Calculated properties

With r²SCAN+rVV10, we obtain for one CH4 molecule in amorphous SiO2 (at one cell's lowest site, centred 3.38 Å from the nearest atom of the undisturbed glass, closest contact H to O 2.82 Å) (remark: not checked against measurements; a learned potential made the glass) an incorporation energy E_inc (free-gas reference, negative means bound) of -0.30 eV and a zero-point energy correction to the solution energy of 0.03 eV.
With DFT (r2SCAN), we obtain for B trapped at a vacancy of Si in NiSi in Pnma (B next to 6 Ni and 2 Si, including the vacancy's formation, B taken from α-rhombohedral B, removed Si referred to the pure element) (remark: not checked against measurements) a dissolution energy neglecting zero-point vibrations of 1.38 eV.
Calculations on one H2 molecule in hydrogenated amorphous Si network (H12Si108) in which 10% of the atoms are H (guest in the most stable position of one cell, its centre 2.7 Å from the nearest atom of the empty glass, nearest guest–host pair H–H at 2.37 Å) with rev-vdW-DF2 on r²SCAN+rVV10 geometries (remark: not checked against measurements; a learned potential made the glass) yield an incorporation energy E_inc (free-gas reference, negative means bound) of -0.16 eV.
Calculations on interstitial He (He_i) in cubic Mo in Im-3m (He(g) → He at the minimum-energy site, 4 Mo in its coordination shell) with r²SCAN+rVV10 on rescaled r²SCAN geometries (remark: not checked against measurements) yield a dissolution energy neglecting zero-point vibrations of 5.39 eV and a solution energy with zero-point vibrational energy (ZPVE) evaluated at the r2SCAN level of 5.48 eV.
Calculations on Pt on Hf's site in HfN in Fm-3m (rich limits set by the pure elements or spontaneous vacancies, ignoring other compounds) with PBEsol on r²SCAN geometries (remark: not checked against measurements) yield a Pt impurity formation energy in the Hf-rich limit, referenced to bulk Pt of 4.91 eV and a Pt impurity formation energy in the N-rich limit, referenced to bulk Pt of 3.01 eV.
With PBEsol on r²SCAN geometries, we obtain for yttrium interstitial in amorphous Si3N4 (q = 0, average of the lowest-energy sites of the cells) (remark: not checked against measurements; a learned potential made the glass; the guest binds to a flaw of the glass in some cells; an electronic state is unsure; charge or spin leaves the guest in some cells) a formation energy with μ_Y = E(bulk Y) of -1.13 eV and an E_sol vs. isolated Y atom of -5.74 eV.
Calculations on ruthenium interstitial in amorphous Ir45Ta55 (starting positions at the largest voids, after relaxation, mean over sites) with DFT (r2SCAN) (remark: not checked against measurements; a learned potential made the glass) yield a formation energy with μ_Ru = E(bulk Ru) of -0.02 eV and a dissolution energy at the saddle point of the lowest-barrier hop, relative to bulk Ru of 1.44 eV.
Calculations on one CH4 molecule in organosilicate glass (SiCOH) with one methyl group to three Si (modelled as Si30C10O55H30) (at one cell's lowest site, centred 2.55 Å from the nearest atom of the undisturbed glass, closest contact H to H 2.41 Å) with r²SCAN+rVV10 (remark: not checked against measurements; the glass is a bond-switching model) yield an incorporation energy E_inc (free-gas reference, negative means bound) of -0.28 eV and a zero-point energy correction to the solution energy of 0.04 eV.
With DFT (r2SCAN), we obtain for an extra Al atom in amorphous SiO2 (charge +3, Fermi level at mid-gap, mean over cells' lowest sites) (remark: not checked against measurements; a learned potential made the glass) a formation energy with μ_Al = E(bulk Al) of 3.77 eV and an E_sol vs. isolated Al atom of 0.18 eV.
Calculations on cadmium interstitial in amorphous Al2O3 (defect charge +1, EF at mid-gap, mean over cells (lowest-energy site in each)) with r²SCAN+rVV10 on r²SCAN geometries (remark: not checked against measurements; a learned potential made the glass) yield a formation energy with μ_Cd = E(bulk Cd) of 1.70 eV and an E_sol vs. isolated Cd atom of 0.37 eV.
Calculations on ruthenium interstitial in amorphous GeSe2 (defect charge +3, EF at mid-gap, mean over cells (lowest-energy site in each)) with HSE06 on r²SCAN geometries (remark: not checked against measurements; a learned potential made the glass; the guest binds to a flaw of the glass in some cells; charge or spin leaves the guest in some cells) yield an E_sol vs. isolated Ru atom of -3.39 eV.
Calculations on Pd on Al's site in CuAl2 in I4/mcm with optB86b-vdW on r²SCAN geometries (remark: not checked against measurements) yield an E_sol(Pd), μ_Pd = E_bulk(Pd), μ_Al = E_bulk(Al) of -0.50 eV.
Calculations on I at a vacancy trap on the Ti sublattice of cubic NTi in Fm-3m (6 N and 4 Ti around I, counting Ti vacancy formation relative to pure Ti, I supplied by HI with loss of H2) with PBEsol on rescaled r²SCAN geometries (remark: not checked against measurements) yield a dissolution energy neglecting zero-point vibrations of 12.87 eV and a solution energy with zero-point vibrational energy (ZPVE) evaluated at the r2SCAN level of 12.90 eV.
With RPBE, we obtain for interstitial H (H_i) in cubic Fe in Im-3m (FM, lowest-energy site, H coordinated by 4 Fe, relative to H2 gas) a dissolution energy neglecting zero-point vibrations of 0.29 eV and a dissolution energy including zero-point vibrational energy of 0.38 eV.
With PBEsol on rescaled r²SCAN geometries, we obtain for interstitial C (C_i) in cubic Al3Sc in Pm-3m (lowest-energy site, C coordinated by 4 Al and 2 Sc, C referenced to diamond) (remark: not checked against measurements) a dissolution energy neglecting zero-point vibrations of 1.06 eV.
With PBEsol on r²SCAN geometries, we obtain for a Cu substitutional on C (CuC) in orthorhombic CMo2 in Pbcn (element-rich limits at μi = μi(pure element) or where a vacancy formation energy reaches zero, other compounds neglected) (remark: not checked against measurements) a Cu impurity formation energy in the Mo-rich limit, referenced to bulk Cu of 4.10 eV and a Cu impurity formation energy in the C-rich limit, referenced to bulk Cu of 4.70 eV.
Calculations on one CH4 molecule in amorphous Si44N62H26 (a model of SiN:H at 20 at.% H concentration) (guest in the most stable position of one cell, its centre 2.72 Å from the nearest atom of the empty glass, nearest guest–host pair H–H at 2.21 Å) with rev-vdW-DF2 on r²SCAN+rVV10 geometries (remark: not checked against measurements; the glass is a bond-switching model) yield an incorporation energy E_inc (free-gas reference, negative means bound) of -0.45 eV.
With RPBE on r²SCAN geometries, we obtain for a Li substitutional on Mo (LiMo) in tetragonal MoSi2 in I4/mmm (remark: not checked against measurements; may not be converged with the cell's size) an E_sol(Li), μ_Li = E_bulk(Li), μ_Mo = E_bulk(Mo) of 2.59 eV.
With PBEsol on r²SCAN geometries, we obtain for an extra Al atom in porous organosilicate glass (SiCOH) with two methyl groups to three Si (defect charge +2, EF at mid-gap, mean over cells (lowest-energy site in each)) (remark: not checked against measurements; the glass is a bond-switching model) a formation energy with μ_Al = E(bulk Al) of 3.65 eV and an E_sol vs. isolated Al atom of -0.16 eV.
Calculations on one He atom in HfAl2O5 in the amorphous state (at the minimum-energy site of one simulation cell, centre 2.28 Å from the closest atom of the guest-free glass, closest contact He···O = 2.36 Å) with r²SCAN+rVV10 (remark: not checked against measurements; a learned potential made the glass) yield an incorporation energy E_inc (free-gas reference, negative means bound) of 0.29 eV and a zero-point energy correction to the solution energy of 0.06 eV.
Calculations on a Li substitutional on Ti (LiTi) in orthorhombic Si2Ti in Fddd (element-rich limits at μi = μi(pure element) or where a vacancy formation energy reaches zero, other compounds neglected) with DFT (r2SCAN) (remark: not checked against measurements) yield a Li impurity formation energy in the Ti-rich limit, referenced to bulk Li of 2.83 eV and a Li impurity formation energy in the Si-rich limit, referenced to bulk Li of 1.24 eV.
Calculations on an extra Co atom in amorphous GeSe2 (charge 0, mean over cells' lowest sites) with DD-PBE0 on r²SCAN geometries (remark: not checked against measurements; a learned potential made the glass; the guest binds to a flaw of the glass in some cells) yield an E_sol vs. isolated Co atom of -4.36 eV.
Calculations on strontium interstitial in amorphous Al2O3 (defect charge +2, EF at mid-gap, mean over cells (lowest-energy site in each)) with DFT (r2SCAN) (remark: not checked against measurements; a learned potential made the glass) yield a formation energy with μ_Sr = E(bulk Sr) of -2.79 eV and an E_sol vs. isolated Sr atom of -4.62 eV.
Calculations on copper interstitial in amorphous MgSiO3 (q = 0, average of the lowest-energy sites of the cells) with PBEsol on r²SCAN geometries (remark: not checked against measurements; a learned potential made the glass; the glass settled further in some cells) yield a formation energy with μ_Cu = E(bulk Cu) of 2.77 eV and an E_sol vs. isolated Cu atom of -1.30 eV.